Calculated properties

compound; method; remark; result
gas-phase reaction Si(NMe2)3(SH) → Si(NMe2)3 + SH; ωB97M(2)//PBE0-D3(BJ); not checked against measurements; bond dissociation enthalpy at 298 K 403.8 kJ mol⁻¹
gas-phase reaction SnMe3(OSiH3) → SnMe2(OSiH3) + Me; ωB97M-V//PBE0-D3(BJ); -; "bond dissociation enthalpy at 298 K 292.0 kJ mol⁻¹; Δ_rG (298 K, 1 bar) 246 kJ mol⁻¹; Δ_rG (500 K, 1 bar) 214 kJ mol⁻¹; Δ_rG (700 K, 1 bar) 182 kJ mol⁻¹"
the gas-phase reaction GeH3(NEtMe) → GeH3 + NEtMe; ωB97M(2)//PBE0-D3(BJ); not checked against measurements; bond dissociation enthalpy at 298 K 301.0 kJ mol⁻¹
gas-phase reaction Hf(NCO)(NMe2)3 → Hf(NMe2)3 + NCO; ωB97M-V//PBE0-D3(BJ); not checked against measurements; "bond dissociation enthalpy at 298 K 552.0 kJ mol⁻¹; Δ_rG (298 K, 1 bar) 502 kJ mol⁻¹; Δ_rG (500 K, 1 bar) 466 kJ mol⁻¹; Δ_rG (700 K, 1 bar) 430 kJ mol⁻¹"